First-principles data

BiBO3 (P21/c), P substituting for O (site 1 of 3), 1 in 24 / PBEsol / total magnetization of the cell: 1 μ_B / maximum local spin moment: 0.226 μ_B
AlNbO$_{6}$Ti (Cc), substitutional Ge on the Al site, 1 out of 4 / r²SCAN+rVV10 / total magnetization of the cell: 1 μ_B / maximum local spin moment: 0.389 μ_B
N$_{3}$Sc$_{2}$Y (Pmmn), substitutional C on the N site (next to 4 Sc and 2 Y), 2.78% C-doped / optPBE-vdW (remark: doubtful) / total magnetization of the cell: 0.477 μ_B / maximum local spin moment: 0.086 μ_B
ordered ZnS$_{0.2}$Te$_{0.8}$ (Cm), substitutional Sb on the Zn site (next to 4 Te), 1 out of 25 / r2SCAN / total magnetization of the cell: 1 μ_B / maximum local spin moment: 0.393 μ_B
GeNO$_{2}$ (Pm), substitutional P on the Ge site (site 2 of 2), 1 out of 8 / TM (remark: doubtful: the moment doesn't fit the electron count, so bands are partly filled on this k-mesh) / total magnetization of the cell: 0.556 μ_B / maximum local spin moment: 0.053 μ_B
IrNi$_{2}$Rh (P4mm), substitutional Al on the Ni site (next to 4 Ir and 8 Ni), 1 out of 16 / PBEsol (remark: doubtful) / total magnetization of the cell: 1.241 μ_B
wolframite-type InVO4 (P2/c), Ru substituting for In, 1 in 8 / PBEsol+U / total magnetization of the cell: 1.001 μ_B / maximum local spin moment: 0.748 μ_B
RuAsSe (P21/c), Cl substituting for Se, 1 in 12 / BEEF-vdW / total magnetization of the cell: 1 μ_B / maximum local spin moment: 0.329 μ_B
β-gallium selenide (P6$_{3}$/mmc), substitutional Ru on the Ga site, 1 out of 16 / r²SCAN+D3(BJ)-ATM / total magnetization of the cell: 1 μ_B / maximum local spin moment: 0.652 μ_B
silicon carbide, substitutional P on the Si site in a sheet, 6.25% P-doped / r2SCAN / total magnetization of the cell: 1 μ_B / maximum local spin moment: 0.153 μ_B
ordered In$_{0.75}$Al$_{0.25}$As$_{0.5}$Sb$_{0.5}$ (P1), neutral missing Sb atom (next to 1 Al and 3 In), 32-atom supercell / PBEsol+D3 (remark: doubtful: the moment doesn't fit the electron count, so bands are partly filled on this k-mesh) / total magnetization of the cell: 0.505 μ_B / maximum local spin moment: 0.168 μ_B
ordered AlP$_{0.5}$As$_{0.5}$ (P3m1), substitutional Sn on the Al site (site 5 of 8), 1 out of 32 / HISS (remark: doubtful) / total magnetization of the cell: 0.500 μ_B / maximum local spin moment: 0.077 μ_B
Co$_{8}$Cu$_{2}$NbTi (Cm), substitutional Pd on the Cu site (next to 12 Co, 3 Cu and 1 Nb), 1 out of 6 / r2SCAN (remark: doubtful: two programs disagree under PBEsol) / total magnetization of the cell: 35.61 μ_B
α-molybdenum trioxide (Pnma), substitutional Pd on the Mo site, 12.5% Pd-doped / LDA / total magnetization of the cell: 2 μ_B / maximum local spin moment: 0.945 μ_B
AtPSr$_{2}$ (R$\bar{3}$m), neutral At antisite on the P site, 28-atom supercell / r2SCAN (remark: doubtful) / total magnetization of the cell: 0.152 μ_B / maximum local spin moment: 0.004 μ_B
CrSCl (Pmmn), neutral S-on-Cl antisite, 24-atom cell / MS-B86bl / total magnetization of the cell: 23 μ_B / maximum local spin moment: 2.991 μ_B
Bi$_{2}$Ge$_{3}$O$_{9}$ (P6$_{3}$/m), substitutional Sr on the Bi site, 1 out of 4 / LAK / total magnetization of the cell: 1 μ_B / maximum local spin moment: 0.187 μ_B
VCl3 (P-31m), neutral V vacancy, 24-atom cell / r²SCAN+D3(BJ) / total magnetization of the cell: 7 μ_B / maximum local spin moment: 1.778 μ_B
copper selenate (C2/c), substitutional Ta on the Se site, 1 out of 6 / r²SCAN+D3(BJ)-ATM / total magnetization of the cell: 5 μ_B / maximum local spin moment: 0.694 μ_B
AgCN$_{4}$H$_{4}$ (P$\bar{1}$), neutral H interstitial, 40-atom supercell / r²SCAN+D3(BJ) / total magnetization of the cell: 1 μ_B
calcium sulfate (I4$_{1}$/a), neutral missing S atom, 24-atom supercell / r2SCAN / total magnetization of the cell: 2 μ_B / maximum local spin moment: 0.426 μ_B
Sr2CrNbO6 (C2/m), neutral O interstitial, 30-atom cell / PBEsol (remark: not the ground state) / total magnetization of the cell: 9 μ_B / maximum local spin moment: 2.331 μ_B
BaZnO2 (Cmcm), neutral Ba vacancy, 32-atom cell / r2SCAN / total magnetization of the cell: 2 μ_B / maximum local spin moment: 0.189 μ_B
Br$_{6}$In$_{2}$KSc (R3), neutral missing In atom (site 1 of 2), 30-atom supercell / LDA (remark: doubtful) / total magnetization of the cell: 0.002 μ_B / maximum local spin moment: 0.001 μ_B
InGaPAs (R3m), neutral As vacancy (site 2 of 4), 48-atom cell / vdW-DF-C09 (remark: doubtful: the moment doesn't fit the electron count, so bands are partly filled on this k-mesh) / total magnetization of the cell: 0.750 μ_B / maximum local spin moment: 0.137 μ_B
tetragonal zircon BiVO4 (I41/amd), Hf substituting for V, 25% Hf / PBE0 (remark: doubtful) / total magnetization of the cell: 0.250 μ_B / maximum local spin moment: 0.029 μ_B
ordered K$_{0.5}$Na$_{0.5}$SrBr$_{3}$ (R3), neutral missing Br atom (site 1 of 2), 30-atom supercell / MVS / total magnetization of the cell: 1.002 μ_B / maximum local spin moment: 0.037 μ_B
ordered Ga$_{0.8}$Al$_{0.2}$P$_{0.4}$Sb$_{0.6}$ (Cm), substitutional Se on the P site (next to 1 Al and 3 Ga), 1 out of 6 / TM (remark: doubtful) / total magnetization of the cell: 0.371 μ_B / maximum local spin moment: 0.036 μ_B
half-Heusler GeIrNb, neutral missing Ge atom, 48-atom supercell / rev-vdW-DF2 (remark: doubtful: the moment doesn't fit the electron count, so bands are partly filled on this k-mesh) / total magnetization of the cell: 1.469 μ_B / maximum local spin moment: 0.107 μ_B
O$_{6}$Ta$_{3}$Ti (R$\bar{3}$), neutral interstitial H, 40-atom supercell / TASK / total magnetization of the cell: 1 μ_B / maximum local spin moment: 0.257 μ_B
ordered Ba$_{0.5}$Sr$_{0.5}$CuSF (P4mm), neutral missing F atom, 32-atom supercell / OFR2 (remark: doubtful) / total magnetization of the cell: 0.998 μ_B
vacancy-ordered double perovskite rubidium hexaiodotellurate (P4/mnc), neutral I antisite on the Te site, 36-atom supercell / LDA / total magnetization of the cell: 1 μ_B / maximum local spin moment: 0.343 μ_B